1. hafnium diboride [P6/mmm, No. 191], nitrogen trapped by the boron vacancy, nearest neighbors of N: 2 B: PBEsol on rescaled r2SCAN geometries (remark: not checked against measurements) Eb of interstitial N to the vacancy (no ZPE, Eb > 0 for attraction) 3.14 eV, N–vacancy binding energy (relative to interstitial N, positive for attraction, with r2SCAN ZPE correction) 3.18 eV